Computed values

Task: estimate the optB88-vdW result for the (010) surface of SrS3 in Aea2 (16.1 Å film).
Answer: ionisation energy 5.17 eV

Task: estimate the hybrid DFT (HSE06) result for a 2D slab of TiSn<sub>2</sub>S<sub>6</sub>.
Answer: ionisation energy 7.43 eV

Q: What does DFT (PBEsol) give for the (11-20) surface of hexagonal La2O2S in P-3m1 (4.0 Å film)?
A: The ionisation energy is 4.61 eV.

Task: estimate the r²SCAN+SOC result for the (010) surface of HgZnS2 in Pna21 (7.9 Å film).
Answer: ionisation energy 6.17 eV

Q: What does hybrid DFT (HSE06) give for the (010) surface of CuBSSe in Cc (3.6 Å film)?
A: The ionisation energy is 6.34 eV.

Task: estimate the HSE12 result for a 2D slab of Sn<sub>2</sub>PtS<sub>6</sub> in C2/m, #12 (1 monolayer).
Answer: ionisation energy 7.20 eV

Task: estimate the hybrid DFT (HSE06) result for the CsYMnBr<sub>6</sub>(11-20) surface in P312, #149 (7.0 Å thick film).
Answer: ionisation energy 7.63 eV

Q: What does vdW-DF3-opt1 give for a 2D slab of BiSeBr (remark: doubtful)?
A: The ionisation energy is 6.42 eV.

Task: estimate the DFT (LDA) result for the MgCdZn<sub>2</sub>Te<sub>4</sub>(11-20) surface in P3m1, #156 (11.0 Å thick film).
Answer: ionisation energy 5.63 eV

Task: estimate the hybrid DFT (HSE06) result for an In-on-Pb substitution in a sheet of CaPb<sub>2</sub>O<sub>2</sub>Cl<sub>2</sub> (site fraction 1/10) (remark: doubtful).
Answer: ionisation energy 5.68 eV

Task: estimate the DFT (r2SCAN) result for a 2D slab of ZrTiI<sub>4</sub>.
Answer: ionisation energy 4.31 eV

Task: estimate the TM result for the (010) surface of InSeO3F in P21/m (10.2 Å film).
Answer: ionisation energy 6.96 eV

Task: estimate the hybrid DFT (HSE06) result for the InTaO<sub>3</sub>(100) surface in C2/m, #12 (9.5 Å thick film).
Answer: ionisation energy 5.54 eV

Q: What does DFT (r2SCAN) give for the CdHg<sub>4</sub>Te<sub>5</sub>(010) surface in Imm2, #44 (11.5 Å thick film)?
A: The ionisation energy is 5.15 eV.

Q: What does optB88-vdW give for a film, in (11-20) orientation, of Y<sub>2</sub>CF<sub>2</sub> (thickness ≈ 7 Å, indices referred to the ordered cell, Sc substituted for the outermost Y)?
A: The ionisation energy is 4.18 eV.

Q: What does DFT (LDA) give for the MgZnS<sub>2</sub>(010) surface in Pnma, #62 (9.1 Å thick film)?
A: The ionisation energy is 6.15 eV.

Task: estimate the hybrid DFT (HSE06) result for Br substituting for Se (next to 1 Mo and 2 Re) in a sheet of TaMoReSe6 (1 in 18) (remark: doubtful).
Answer: ionisation energy 4.83 eV

Q: What does DFT (r2SCAN) give for the (010) surface of AgTl2CrCl6 in C2/m (10.3 Å film)?
A: The ionisation energy is 6.85 eV.

Task: estimate the hybrid DFT (HSE06) result for the NaRhSe<sub>2</sub>(11-20) surface in R-3m, #166 (7.6 Å thick film).
Answer: ionisation energy 4.84 eV

Task: estimate the DFT (LDA) result for the TlAlPo<sub>2</sub>(101) surface in I4/mcm, #140 (5.4 Å thick film).
Answer: ionisation energy 4.67 eV

Task: estimate the DFT (r2SCAN) result for the Cs<sub>4</sub>ZnAs<sub>2</sub>(11-20) surface in R-3m, #166 (15.4 Å thick film).
Answer: ionisation energy 2.37 eV

Q: What does HSEsol give for the Mg<sub>2</sub>CdZn<sub>2</sub>S<sub>5</sub>(100) surface in I-4m2, #119 (3.9 Å thick film)?
A: The ionisation energy is 6.77 eV.

Task: estimate the DFT (r2SCAN) result for the Zn<sub>4</sub>S<sub>3</sub>Te(11-20) surface in R3m, #160 (7.8 Å thick film).
Answer: ionisation energy 5.78 eV

Q: What does rev-vdW-DF2 give for a 2D slab of NbPo<sub>2</sub>H in R3m, #160 (3L)?
A: The ionisation energy is 4.37 eV.